We ran GGA-PBE on the neutral V_Cu defect (site 1 of 2) in TiRhCu2Al8 (P422, No. 89) (24-site supercell) and found that its electronic density of states near the Fermi level (within about 0.4 eV) is 0.503 states/eV per atom.
We ran GGA-PBE on ordered Ge0.7Sn0.2Si0.1 (Imm2, No. 44) and found that its electronic density of states near the Fermi level (within about 0.4 eV) is 0.064 states/eV per atom and its mixing energy relative to Ge7Si3 and Ge7Sn3 in the Cm structure is 20.21 meV atom⁻¹.
When P substituting for C in Si2CGe (Pmn21) (12.5% P) is calculated with GGA-PBEsol, the electronic density of states near the Fermi level (within about 0.4 eV) is 0.130 states/eV per atom.
We ran PBE+rVV10L on Ta2Ti2P3N (I4/mmm, No. 139) and found that its electronic density of states near the Fermi level (within about 0.4 eV) is 0.685 states/eV per atom.